{"compound": "amorphous Ga2O3 (a-Ga2O3)", "system": "Ga atom (bonded to 5 O at 1.84 to 2.25 Å), defect-free, quenched sample 5", "method": "r2SCAN", "remark": "such values missed their lab check; a learned potential made the glass", "C_Q (e²qQ/h) of ⁷¹Ga [MHz]": -21.5, "quadrupole asymmetry parameter η": 0.45}
{"compound": "Si", "space_group": "Fd-3m, #227", "system": "Zr_Si at the 60° perfect dislocation, Burgers vector 1/2⟨110⟩, line along ⟨110⟩, glide plane (111), core structure: glide set, with a 5/7 ring and its core atoms paired along the line, one defect per 15.4 Å of line", "method": "r2SCAN", "remark": "this method missed its lab check", "E_b to the dislocation (E_b > 0 attractive), E_F − E_VBM = 0.21 eV [eV]": 1.70, "E_b to the dislocation (E_b > 0 attractive), E_F − E_VBM = 0.34 eV [eV]": 1.69}
{"compound": "an adatom of Ni on free-standing monolayer PdS2 (pentagonal)", "method": "r²SCAN+rVV10", "remark": "depends on the cell's size; not checked against measurements", "binding energy of the free neutral atom to the sheet (positive if bound) [eV]": 3.66}
{"compound": "single Re atom on freestanding monolayer 1H-WS2 with one W and its six coordinating S atoms removed", "method": "r²SCAN+rVV10", "remark": "this method missed its lab check; the empty opening is metastable", "depth of the deepest binding site below the free-atom energy (positive if bound) [eV]": 8.54, "ΔE at the most stable site vs. bulk Re [eV]": -0.58, "energy change from an adatom on the pristine sheet to the most stable site [eV]": -7.39}
{"compound": "clean Ru(0001)", "system": "ordered monolayer of the thiol C6H5F9S (R-SH → RS* + ½ H2, R = 1H,1H,2H,2H-perfluorohexyl), 2.27 molecules per nm², 1 per cell", "method": "rev-vdW-DF2", "remark": "not checked against measurements", "ΔE_rxn per molecule (vs uncoated surface + gas, negative if favourable) [eV]": -2.59, "reaction energy per unit area relative to the uncoated surface and gas-phase molecules (negative = favorable) [eV/nm²]": -5.9, "bare-substrate work function [eV]": 5.38}
{"compound": "Co", "space_group": "P63/mmc", "system": "cleavage through a sheet of interstitial B in the (0001) plane, 4.78 B per nm² or 1 per 4 primitive cells of the plane, neutral cell, cut between atomic planes 1.98 Å apart", "method": "RPBE on rescaled PBEsol geometries", "remark": "not checked against measurements", "rigid ΔW_sep per B atom (doped minus pure crystal) [eV]": 0.36, "peak tensile stress in unrelaxed cleavage, approximated by the stress at PBEsol's peak-stress opening [GPa]": 30.9, "peak traction change Δσ_max/σ_max,0 relative to the pure crystal (estimated at the PBEsol peak opening) [%]": 6.8}
{"compound": "clean Ir(111)", "system": "ordered monolayer of the phosphonic acid C11H25O4P (R-PO(OH)2 → RPO3H* + ½ H2, R = 11-hydroxyundecyl), 3.93 molecules per nm², 1 per cell", "method": "rev-vdW-DF2", "remark": "not checked against measurements", "bare-substrate work function [eV]": 5.78}
{"compound": "cleavage of the Ge–Si bond by aqueous HF2⁻ in the GeH2(SiH3)-SiH3 cluster model of SiGe", "system": "1 further explicit water, etchant at 1 mol/L, direct path with no adduct", "method": "B3LYP-D4/C-PCM", "remark": "this method missed its lab check; with so few waters the barrier may be far off; ωB97M-V's barriers for Ge and SiGe are far above those from measured etch rates", "G(top) − G(bottom) at 25 °C for the two points that set the ωB97M-V barrier [kJ mol⁻¹]": 167.2}
{"compound": "polar orthorhombic HfO2", "space_group": "Pca2_1, #29", "system": "vacancy–H defect pair (v_Hf–H_i), charge -1, C1 symmetry, local vibrational mode: the highest of 3, mainly a stretch of O-H", "method": "r2SCAN", "harmonic frequency shift on replacing the defect's hydrogen with deuterium [cm-1]": -955.6, "H/D wavenumber ratio in the harmonic approximation on deuteration of the defect": 1.374, "¹⁶O → ¹⁸O isotope shift of the harmonic frequency for an O atom 0.98 Å from the defect H atom [cm-1]": -11.3}
{"compound": "amorphous SiO2 slab bearing 4.1 OH per square nanometer of surface", "system": "band of the bend of CH bonded to two C and Ru (mixed with the C-C stretch of CH bonded to two C and Ru; the 3rd highest in wavenumber of 4 such; 2 modes per cell) at the reacting site before the step O-H* + O-Ru(C5H5)* → (O)2Ru* + CpH (earlier: RuCp2 binds at O-H and loses Cp as CpH), 1.5 nm² cell", "method": "r²SCAN+rVV10", "remark": "such values missed their lab check in r2SCAN+rVV10; one small patch, and a learned potential made the glass", "min. harmonic freq. in the band [cm-1]": 999, "highest harmonic normal-mode frequency within the band [cm-1]": 1015, "harmonic frequency (E ⊥ surface) [cm-1]": 1000, "harmonic vibrational wavenumber for polarisation in the surface plane [cm-1]": 1014}
{"compound": "rutile TiO2", "space_group": "P42/mnm", "system": "Al on Ti's site, net spin 1 μB at charge 0 and 0 μB at charge -1", "method": "HSE06", "remark": "depends on the cell's size; from an extrapolated curve; such values missed their lab check", "reorganisation energy λ for q = 0, starting at the q = -1 equilibrium geometry [eV]": 1.24, "HR factor, q = 0, starting at the q = -1 geometry": 40}
{"compound": "gas-phase dissociation Cu(acac)(PMe3) → Cu(acac) + PMe3", "system": "acac: acetylacetonato", "method": "ωB97M-V//ωB97X-D3(BJ)", "remark": "not checked against measurements", "bond dissociation energy at 0 K [eV]": 1.73}
{"compound": "O vacancy occupied by a single H atom in amorphous In-Si-Zn-O (In:Si:Zn = 3:1:2)", "method": "r2SCAN", "remark": "a learned potential made the glass; not checked against measurements; leaves out levels buried in the valence band; some of its traps are shallow in r2SCAN, and may ionise in a larger cell", "standard deviation among sites of the filled Kohn-Sham defect level, charge state -1 [eV]": 0.26}
{"compound": "gaseous YCl2(NEt2)", "system": "name: dichloro(diethylamido)yttrium", "method": "B2GP-PLYP-D3(BJ)//ωB97X-D3(BJ)", "remark": "not checked against measurements", "vertical ionization energy [eV]": 8.12, "ionization energy (adiabatic) [eV]": 7.61, "EA_v [eV]": 0.15, "adiabatic EA with rearrangement of the anion [eV]": 0.96, "VDE of the anion after isomerisation [eV]": 1.19}
{"compound": "wurtzite AlN", "space_group": "P63mc", "system": "C on N's site next to Li on Al's site, charge 0, spin 1/2, about Cs symmetry, nucleus: N with 1 C at 1.55 Å and 3 Al at 1.87 to 2.04 Å, 1.55 Å from the atom with the most spin", "method": "HSE06", "remark": "this charge is never the stable one", "l = 1 component of the spin population in the atom's PAW sphere [electrons]": 0.053}
{"compound": "HfO2:(Ca,Ta) in the polar Pca2₁ phase, on 3.12% and 6.25% of cation sites respectively", "system": "stress-free, one quasi-random Hf29Ta2CaO64 cell, single domain, axis 1 the long one and 3 along the polarization as counted from fluorite", "method": "HSE06", "remark": "not checked against measurements", "piezoelectric strain coefficient d33 [pm/V]": -1.5, "piezoelectric strain coefficient d31 [pm/V]": -4.5, "piezoelectric strain coefficient d32 [pm/V]": -1.5, "piezoelectric strain coefficient d15 [pm/V]": -3.4, "piezoelectric strain coefficient d24 [pm/V]": 5.9, "d33,f piezo coefficient of a clamped thin film (c-axis direction) [pm/V]": -3.15}
{"compound": "parallel bilayer of WGe2N4 sliding from AbBcBbA BcCaCcB to AbBcBbA CaAbAaC stacking", "system": "sites lettered from the bottom, anions in capitals", "method": "rev-vdW-DF2", "remark": "not checked against measurements; this method probably binds layers somewhat too strongly", "interlayer cohesive energy [meV/Å^2]": 21.66, "activation energy for interlayer sliding [meV per unit cell]": 14.29, "activation energy per unit area for layer sliding [meV/Å^2]": 1.818}
{"compound": "beta-Si3N4", "system": "Ge dopant on a Si site (Ge_Si), charge -2, Ge relaxed off the site, like an interstitial beside a vacancy", "method": "HSE06 (partly with r²SCAN force constants) + T-matrix", "remark": "not checked against measurements; the defect's scattering is probably a little low; a charged defect's resonance can depend on the cell's size; this method makes the pure crystal's conductivity far too high", "lowest resonant phonon-scattering frequency, sharp or broad, from the scattering phase shifts [THz]": 4.1}
{"compound": "(0001)-oriented wurtzite-phase ZnO, surface-hydroxylated to 5.6 bridging OH groups/nm²", "system": "C atom (in C5H13InNO; bonded to 2 H and 2 C) of the adsorbed product of the step O-InMe(dmp)* + H2O → O-In(OH)(dmp)* + CH4 (earlier: InMe2(dmp) binds at O-H and loses Me as CH4; dmp = 3-dimethylaminopropyl), coverage 0.92 per nm²", "method": "r²SCAN ΔSCF on r²SCAN+rVV10 geometries", "remark": "its lab check passed, but had no case like this; the slab has an unscreened polarization field; the slab's own field lowers the top's lines by roughly 0.2 eV against the substrate's; the product may have lower forms", "C 1s binding energy (referenced to the vacuum level of the adsorbate-free surface, calibrated to one measured line) [eV]": 288.71}
{"compound": "rupture of the Si–N bond of Si(NH2)(OH)2-NHSiH3 (a molecular model of silicon nitride) by the HF2⁻ anion together with the NH4⁺ cation in water", "system": "3 further explicit waters, etchant at 1 mol/L, its parts already together, a second alternative to the lowest path found, associative path", "method": "ωB97M-V/C-PCM//B3LYP-D4", "remark": "this method missed its lab check; ωB97M-V's Si-N barriers are far below those from measured etch rates", "Gibbs free energy barrier at 25 °C (largest rise from the reactants or any preceding minimum) [kJ mol⁻¹]": 59.1}
{"compound": "CH2CHCHCO adsorbed on the Al/Ru-terminated RuAl(110) surface", "method": "rev-vdW-DF2", "nearest-neighbour C_ads–Ru_surf distance [Å]": 2.04, "nearest-neighbour C_ads–Al_surf distance [Å]": 2.30, "nearest-neighbour O_ads–Al_surf distance [Å]": 1.88, "max. C-H bond length (adsorbate) [Å]": 1.13, "maximum C–C bond distance in the adsorbate [Å]": 1.46, "carbon–oxygen bond length in the adsorbate [Å]": 1.34}
{"compound": "gas-phase dissociative electron attachment e⁻ + Ni(Me-amd)2 → Ni(Me-amd) + Me-amd⁻", "system": "Me-amd: N,N'-dimethylacetamidinato", "method": "r²SCAN-D4//ωB97X-D3(BJ)", "remark": "not checked against measurements", "thermochemical threshold at 0 K [eV]": 2.29}
{"compound": "polar Pca2₁ Hf0.5Zr0.5O2 with cation-site Sc and anion-site H fractions of 6.25% and 3.12% respectively", "system": "stress-free, one quasi-random Hf15Zr15Sc2O62H2 cell", "method": "r²SCAN+rVV10", "remark": "not checked against measurements", "average ion-clamped dielectric constant ε_∞": 4.90}
{"compound": "Ta5N6", "space_group": "P63/mcm", "system": "interstitial Pt", "method": "optB86b-vdW on r²SCAN geometries", "remark": "not checked against measurements", "solution energy of Pt relative to bulk Pt [eV]": 5.29}